Compound  System  Method  Remark  Result
breakdown of CHOH already adsorbed on rhodium (100) into CH* and OH*  -  r2SCAN+rVV10//rev-vdW-DF2  the same calculation in rev-vdW-DF2 missed its lab check  forward barrier E<sub>a</sub>,fwd, referenced to the adsorbed reactant 0.34 eV
the reaction SiH2I2* → SiHI2* + H* on Si-terminated tetragonal WSi2(112) precovered with 12.9 O per nm²  1.24 nm² cell  optB88-vdW//rev-vdW-DF2  the same calculation in rev-vdW-DF2 missed its lab check on clean surfaces' barriers; the surface itself rearranges; it may split as it lands; may include a further rebuilding of the surface  forward barrier E<sub>a</sub>,fwd, referenced to the adsorbed reactant 1.35 eV
loss of one H atom from adsorbed CH<sub>3</sub>N(C)CHCHO to the Co(0001) surface, leaving CH<sub>3</sub>N(C)CHCO* and H*  -  r2SCAN+rVV10//rev-vdW-DF2  the same calculation in rev-vdW-DF2 missed its lab check  forward barrier E<sub>a</sub>,fwd, referenced to the adsorbed reactant 0.77 eV
reaction MoO* → Mo* + O* on Si-terminated Mo<sub>3</sub>Si(110) precovered with 14.8 Si per nm²  lateral cell area: 1.35 nm²  RPBE//rev-vdW-DF2  the surface itself rearranges; an adsorbed state may be short-lived; the layer has a lower arrangement that the search missed; the barrier may be too high, as the path starts above the reactants' lowest state; the saddle has no imaginary mode on a rigid slab; a lower path, on which other bonds change too, may exist  forward barrier E<sub>a</sub>,fwd, referenced to the adsorbed reactant 0.71 eV
the reaction CH2* → CH* + H* on Si-terminated TaSi2(10-12) precovered with 15.7 Si per nm²  1.53 nm² cell  RPBE//rev-vdW-DF2  the layer has a lower arrangement that the search missed; the barrier may be too high, as the path starts above the reactants' lowest state; the surface itself rearranges; the layer is metastable; only an estimate, as no saddle converged  forward barrier E<sub>a</sub>,fwd, referenced to the adsorbed reactant 1.87 eV; E<sub>TS</sub>(covered) − E<sub>TS</sub>(clean), both relative to the gas phase 0.43 eV
the reaction Hf(CH3O)(MeCp)2(CH3)* → Hf(cyclo[C(CH2)CHCHCHCH])(CH3O)(MeCp)(CH3)* + H* on Hf/N-terminated HfN(100)  -  optB88-vdW//rev-vdW-DF2  the same calculation in rev-vdW-DF2 missed its lab check  forward barrier E<sub>a</sub>,fwd, referenced to the adsorbed reactant 1.13 eV; E<sub>TS</sub> − E(gas-phase reactant) -1.39 eV
the reaction Ru(C6H6)(tmm)* → Ru(tmm)* + C6H6* on Ru(0001) precovered with 7.5 NH per nm²  1.59 nm² cell, tmm: trimethylenemethane  r2SCAN+rVV10//rev-vdW-DF2  the same calculation in rev-vdW-DF2 missed its lab check on clean surfaces' barriers; the layer has a lower arrangement that the search missed; the path may rise further; only an estimate, as no saddle converged  forward barrier E<sub>a</sub>,fwd, referenced to the adsorbed reactant 1.08 eV
CH<sub>3</sub>OH* → CH<sub>3</sub>* + OH* on CH<sub>2</sub>CHCH<sub>2</sub>/Mo(321) (CH<sub>2</sub>CHCH<sub>2</sub> precoverage = 2.7 nm⁻²)  lateral cell area: 1.11 nm²  rev-vdW-DF2  this method missed its lab check on clean surfaces' barriers; a structure isn't fully relaxed  forward barrier E<sub>a</sub>,fwd, referenced to the adsorbed reactant 0.79 eV; activation barrier for the back reaction starting from separately adsorbed products 2.84 eV; E<sub>TS</sub>(covered) − E<sub>TS</sub>(clean), both relative to the gas phase 0.30 eV
the reaction AlH(CH3)2* → Al(CH3)2* + H* on Al-terminated RuAl(100) precovered with 3.1 (Cp) per nm²  1.61 nm² cell  RPBE//rev-vdW-DF2  an adsorbed state may be short-lived  forward barrier E<sub>a</sub>,fwd, referenced to the adsorbed reactant 1.12 eV; activation barrier for the back reaction starting from separately adsorbed products 1.20 eV
reaction SiH2Cl2* → SiH2Cl* + Cl* on Si-terminated PtSi(011) (axes b < a < c) precovered with 3.8 CH3 per nm²  lateral cell area: 1.58 nm²  RPBE//rev-vdW-DF2  the reactant is unbound in this method, so this means little  forward barrier E<sub>a</sub>,fwd, referenced to the adsorbed reactant 0.80 eV
reaction Ni(CH2CHCH2)(Cp)* → Ni(CH2CHCH)(Cp)* + H* on Si-terminated NiSi2(111) precovered with 5.2 CH2CHCH2 per nm²  lateral cell area: 1.15 nm²  RPBE//rev-vdW-DF2  the surface itself rearranges; the layer rearranges into a lower form than its reference; the layer has a lower arrangement that the search missed; counts from the reactant's rearranged layer; the top may be too high, as its layer is in a higher form than the reactant's; the search may have missed a lower arrangement of the layer; the reactant is unbound in this method, so this means little  forward barrier E<sub>a</sub>,fwd, referenced to the adsorbed reactant 2.91 eV
surface reaction Si<sub>2</sub>Cl<sub>6</sub>(ads) → SiCl<sub>2</sub>SiCl<sub>3</sub>(ads) + Cl(ads) on Ni/Si-terminated NiSi(111) initially covered with CH<sub>2</sub>CHCH<sub>2</sub> at 1.7 per nm²  lateral cell area: 1.16 nm²  RPBE//rev-vdW-DF2  the reactant is unbound in this method, so this means little  forward barrier E<sub>a</sub>,fwd, referenced to the adsorbed reactant 1.11 eV
the reaction Pt(CH2CHCH2)2* → Pt(CH2CHCH2)(CH2CCH2)* + H* on Pt(111)  -  optB88-vdW//rev-vdW-DF2  the same calculation in rev-vdW-DF2 missed its lab check  forward barrier E<sub>a</sub>,fwd, referenced to the adsorbed reactant 0.84 eV; E<sub>TS</sub> − E(gas-phase reactant) -2.45 eV
CH<sub>3</sub>CH(CH<sub>3</sub>)NCHCNCH(CH<sub>3</sub>)CH<sub>3</sub>* dissociation to CH<sub>3</sub>CH(CH<sub>3</sub>)NCHCNC(CH<sub>3</sub>)CH<sub>3</sub>* + H* on the CoSi<sub>2</sub>(110) surface exposing both Co and Si  -  RPBE//rev-vdW-DF2  -  forward barrier E<sub>a</sub>,fwd, referenced to the adsorbed reactant 1.29 eV
cleavage of hydrogen from surface-bound CH<sub>3</sub>CH<sub>2</sub>CH, with CH<sub>3</sub>CH<sub>2</sub>C and H both staying adsorbed, on Mo<sub>5</sub>Si<sub>3</sub>(110) terminated by silicon  -  optB88-vdW//rev-vdW-DF2  the same calculation in rev-vdW-DF2 missed its lab check  forward barrier E<sub>a</sub>,fwd, referenced to the adsorbed reactant 0.58 eV
reaction Ir(EtCp)* → Ir* + (EtCp)* on Ir(100)  -  rev-vdW-DF2  this method missed its lab check; DFT didn't follow the whole path  forward barrier E<sub>a</sub>,fwd, referenced to the adsorbed reactant 1.56 eV
reaction cyclo[CCHCHCHCH]* → CHCHCHCHC* on Al/Cu-terminated η2-CuAl(001) (axes b < c < a)  -  RPBE//rev-vdW-DF2  -  forward barrier E<sub>a</sub>,fwd, referenced to the adsorbed reactant 2.61 eV
reaction Ni(tmeda)Cl2* → Ni(tmeda)Cl* + Cl* on Al/Ni-terminated NiAl(110) precovered with 3.0 CH3CH(CH2)CH3 per nm²  1.64 nm² cell, tmeda: tetramethylethylenediamine  optB88-vdW//rev-vdW-DF2  the same calculation in rev-vdW-DF2 missed its lab check on clean surfaces' barriers; the barrier may be far too high, as the path may not begin at the reactant's lowest pose  forward barrier E<sub>a</sub>,fwd, referenced to the adsorbed reactant 0.58 eV; E<sub>TS</sub>(covered) − E<sub>TS</sub>(clean), both relative to the gas phase 0.49 eV
cleavage of iodine from surface-bound NiI<sub>2</sub>, with NiI and I both staying adsorbed, on Ni<sub>2</sub>Al<sub>3</sub>(10-11) terminated by aluminum  -  optB88-vdW//rev-vdW-DF2  the same calculation in rev-vdW-DF2 missed its lab check  forward barrier E<sub>a</sub>,fwd, referenced to the adsorbed reactant 0.06 eV
the reaction SiClN(CH3)2* → SiN(CH3)2* + Cl* on Si-terminated MnP-type RhSi(011) (axes b < a < c)  -  rev-vdW-DF2  this method missed its lab check  forward barrier E<sub>a</sub>,fwd, referenced to the adsorbed reactant 0.58 eV
elementary step *Ti(CH<sub>3</sub>)Cl<sub>3</sub> → *Ti(CH<sub>3</sub>)Cl<sub>2</sub> + *Cl on Si-terminated C54-TiSi<sub>2</sub>(111) in the presence of 8.8 preadsorbed CH<sub>3</sub> per nm²  lateral cell area: 1.36 nm²  rev-vdW-DF2  this method missed its lab check on clean surfaces' barriers; the surface itself rearranges; an adsorbed state may be short-lived; it may split as it lands; the barrier may be too high, as the path starts above the reactants' lowest state; the layer rearranges into a higher form than its reference, and a lower one may exist; may include a further rebuilding of the surface  forward barrier E<sub>a</sub>,fwd, referenced to the adsorbed reactant 2.00 eV
reaction CoCp2* → Co(Cp)* + (Cp)* on Co/Si-terminated CoSi(100) precovered with 6.4 Cl per nm²  lateral cell area: 1.56 nm²  RPBE//rev-vdW-DF2  includes a transfer of charge that depends on the cell, and is probably overstated; DFT didn't follow the whole path  forward barrier E<sub>a</sub>,fwd, referenced to the adsorbed reactant 3.10 eV
TaI<sub>5</sub>* dissociation to TaI<sub>4</sub>* + I* over Al-precovered, Al-terminated Al<sub>3</sub>Ta(110) (17.2 adatoms/nm²)  lateral cell area: 1.4 nm²  r2SCAN+rVV10//rev-vdW-DF2  the same calculation in rev-vdW-DF2 missed its lab check on clean surfaces' barriers; the surface itself rearranges; the top lies below the separated reactants or products  forward barrier E<sub>a</sub>,fwd, referenced to the adsorbed reactant -0.03 eV
the reaction AlClI* → AlI* + Cl* on Al-terminated D023-ZrAl3(110)  -  rev-vdW-DF2  this method missed its lab check  forward barrier E<sub>a</sub>,fwd, referenced to the adsorbed reactant 0.33 eV